Within PW6B95-D3(BJ)//ωB97X-D3(BJ), the entrance-channel complex of the gas-phase Si(CH3)3(OCH3) + c-(OSiH2OSiH2) → Si(CH3)3(OSiH2OSiH2OCH3) reaction (singlet; second reactant: a molecular model of a siloxane ring of two Si; surface modeled: silica) (remark: not checked against measurements) is found to have an enthalpy minus the summed enthalpies of the isolated reactants, all at 298 K of -31.0 kJ/mol. an intermediate complex in the ligand exchange Al(CH3)2Cl + AlH3 → AlH(CH3)Cl + AlH2(CH3) in the gas phase (singlet state, old and new bonds both present) was studied in PW6B95-D3(BJ)//ωB97X-D3(BJ) (remark: not checked against measurements), where its enthalpy minus the summed enthalpies of the isolated reactants, all at 298 K equals -111.9 kJ/mol. an intermediate of the gas-phase ligand exchange MoO2I2 + Al(CH3)2Cl → MoO2ClI + Al(CH3)2I (singlet, with both the old and the new bonds) was studied in ωB97M-V//ωB97X-D3(BJ) (remark: not checked against measurements), where its enthalpy minus the summed enthalpies of the isolated reactants, all at 298 K equals -40.4 kJ/mol. the reactant complex of the gas-phase oxidative addition Ni(CO)3 + H2O → NiH(OH)(CO)3 (singlet) was studied in ωB97M-V//ωB97X-D3(BJ) (remark: not checked against measurements), where its enthalpy minus the summed enthalpies of the isolated reactants, all at 298 K equals -16.7 kJ/mol. Within PBE0-D3(BJ)//ωB97X-D3(BJ), the reactant complex of the gas-phase oxidative addition Ru(acac)2(CO) + HCl → RuH(acac)2Cl(CO) (singlet; acac: acetylacetonate) (remark: not checked against measurements) is found to have an enthalpy minus the summed enthalpies of the isolated reactants, all at 298 K of -32.9 kJ/mol. Within ωB97M-V//ωB97X-D3(BJ), the MoOF4···SiH(OSiH3)3 pre-reactive complex leading to Mo(Si(OSiH3)3)(OH)F4 in the gas phase (singlet; second reactant: a molecular model of a hydride; surface modeled: silica) (remark: not checked against measurements) is found to have an enthalpy minus the summed enthalpies of the isolated reactants, all at 298 K of -59.5 kJ/mol. the reactant complex (RC) for ScCl3 + HN(CH3)2 → Sc(N(CH3)2)Cl2 + HCl (protolysis, gas phase) (calculated as a singlet) was studied in ωB97M-V//ωB97X-D3(BJ) (remark: not checked against measurements), where its enthalpy minus the summed enthalpies of the isolated reactants, all at 298 K equals -175.2 kJ/mol. the reactant complex of the gas-phase oxidative addition Ir(C2H4)(acac) + H2O → IrH(C2H4)(acac)(OH) (singlet; acac: acetylacetonate) was studied in ωB97M-V//ωB97X-D3(BJ) (remark: not checked against measurements), where its enthalpy minus the summed enthalpies of the isolated reactants, all at 298 K equals -112.1 kJ/mol. Within PBE0-D3(BJ)//ωB97X-D3(BJ), the reactant complex of the gas-phase reaction C6H5NH2 + Si(OH)(OSiH3)3 → H2O + Si(OSiH3)3(NHC6H5) (singlet; second reactant: a molecular model of a lone silanol; surface modeled: silica) (remark: not checked against measurements) is found to have an enthalpy minus the summed enthalpies of the isolated reactants, all at 298 K of -31.3 kJ/mol. Within PBE0-D3(BJ)//ωB97X-D3(BJ), the reactant complex of the gas-phase reaction HfI4 + cyclo[NHSiH2NHSiH2] → Hf(NHSiH2NHSiH2I)I3 (singlet; second reactant: a molecular model of a silazane ring of two Si; surface modeled: silicon nitride) (remark: not checked against measurements; a structure keeps a stray imaginary mode) is found to have an enthalpy minus the summed enthalpies of the isolated reactants, all at 298 K of -88.9 kJ/mol. Within PW6B95-D3(BJ)//ωB97X-D3(BJ), the reactant complex of the gas-phase abstraction Rh(Me-amd)(CO)2 + OH → Rh(CH3NC(CH3)NCH2)(CO)2 + H2O (doublet; Me-amd: N,N'-dimethylacetamidinate) (remark: not checked against measurements) is found to have an enthalpy minus the summed enthalpies of the isolated reactants, all at 298 K of -106.2 kJ/mol. the reactant complex of the gas-phase ligand exchange TiCl4 + SiH3N(CH3)2 → Ti(N(CH3)2)Cl3 + SiH3Cl (singlet) was studied in PW6B95-D3(BJ)//ωB97X-D3(BJ) (remark: not checked against measurements), where its enthalpy minus the summed enthalpies of the isolated reactants, all at 298 K equals -47.4 kJ/mol. Within PW6B95-D3(BJ)//ωB97X-D3(BJ), the reactant complex (RC) for Al(CH3)3 + HOSiH2OSiH2OH → Al(OSiH2OSiH2OH)(CH3)2 + CH4 in the gas phase (singlet; path: proton relay through the neighboring OH; second reactant: a molecular model of a pair of neighbouring silanols; surface modeled: silica) (remark: not checked against measurements) is found to have an enthalpy minus the summed enthalpies of the isolated reactants, all at 298 K of -77.4 kJ/mol. Within PW6B95-D3(BJ)//ωB97X-D3(BJ), the precursor complex in the gas-phase ligand metathesis of ScBr3 with Si2H6 giving ScHBr2 and SiH3SiH2Br (calculated as a singlet) (remark: not checked against measurements) is found to have an enthalpy minus the summed enthalpies of the isolated reactants, all at 298 K of -53.8 kJ/mol. the product complex of the gas-phase ligand exchange Cu(dmap)2 + AlH3 → CuH(dmap) + AlH2(dmap) (doublet; dmap: 1-dimethylamino-2-propoxide) was studied in PBE0-D3(BJ)//ωB97X-D3(BJ) (remark: not checked against measurements), where its enthalpy minus the summed enthalpies of the isolated reactants, all at 298 K equals -276.7 kJ/mol. Within r²SCAN-D4//ωB97X-D3(BJ), the reactant-side complex along the gas-phase abstraction path from WF6 + SiCl3 to WF5 + SiCl3F (multiplicity: doublet) (remark: not checked against measurements; strong spin-orbit coupling is left out) is found to have an enthalpy minus the summed enthalpies of the isolated reactants, all at 298 K of -5.4 kJ/mol. the product complex of the gas-phase ligand exchange Ru(CH3)Cp(CO)2 + AlH3 → RuHCp(CO)2 + AlH2(CH3) (calculated as a singlet) was studied in PW6B95-D3(BJ)//ωB97X-D3(BJ) (remark: not checked against measurements), where its enthalpy minus the summed enthalpies of the isolated reactants, all at 298 K equals -131.1 kJ/mol. the MoOF4···Si(NH2)4 pre-reactive complex leading to Mo(NHSi(NH2)3)(OH)F4 in the gas phase (singlet; second reactant: a molecular model of an amino group; surface modeled: silicon nitride) was studied in PBE0-D3(BJ)//ωB97X-D3(BJ) (remark: not checked against measurements), where its enthalpy minus the summed enthalpies of the isolated reactants, all at 298 K equals -66.7 kJ/mol. the reactant complex of the gas-phase reaction HfCp2Cl2 + SiH3NHSiH3 → Hf(N(SiH3)2)CpCl2 + CpH (singlet; second reactant: a molecular model of an imide bridge; surface modeled: silicon nitride) was studied in PW6B95-D3(BJ)//ωB97X-D3(BJ) (remark: not checked against measurements), where its enthalpy minus the summed enthalpies of the isolated reactants, all at 298 K equals -31.7 kJ/mol. the product complex of the gas-phase reaction Si(CH3)3(OCH3) + Si(NH2)4 → Si(CH3)3(NHSi(NH2)3) + CH3OH (singlet; second reactant: a molecular model of an amino group; surface modeled: silicon nitride) was studied in PW6B95-D3(BJ)//ωB97X-D3(BJ) (remark: not checked against measurements), where its enthalpy minus the summed enthalpies of the isolated reactants, all at 298 K equals 6.9 kJ/mol. Within r²SCAN-D4//ωB97X-D3(BJ), an intermediate of the gas-phase ligand exchange IrCp(CO)2 + AlH3 → IrH(CO)2 + AlH2Cp (singlet state, old and new bonds both present) (remark: not checked against measurements) is found to have an enthalpy minus the summed enthalpies of the isolated reactants, all at 298 K of -76.9 kJ/mol. Within PBE0-D3(BJ)//ωB97X-D3(BJ), the reactant-complex minimum on the gas-phase potential energy surface for the oxidative addition Pt(CH3)2 + SiH2Cl2 → PtH(SiHCl2)(CH3)2 (calculated as a singlet) (remark: not checked against measurements) is found to have an enthalpy minus the summed enthalpies of the isolated reactants, all at 298 K of -78.3 kJ/mol. Within PW6B95-D3(BJ)//ωB97X-D3(BJ), the reactant complex of the gas-phase protolysis Rh(CH2CHCHCH2)Cp + HCOOH → Rh(CH2CHCHCH2)(HCOO) + CpH (calculated as a singlet) (remark: not checked against measurements) is found to have an enthalpy minus the summed enthalpies of the isolated reactants, all at 298 K of -33.1 kJ/mol. Within r²SCAN-D4//ωB97X-D3(BJ), the reactant complex of the gas-phase reaction Ru(dmbd)(CO)2 + C6H5OH → RuH(OC6H5)(dmbd)(CO)2 (singlet; second reactant: a molecular model of a phenolic hydroxyl; surface modeled: an oxidised carbon mask, or a resist; dmbd: 2,3-dimethylbutadiene) (remark: not checked against measurements) is found to have an enthalpy minus the summed enthalpies of the isolated reactants, all at 298 K of -71.0 kJ/mol.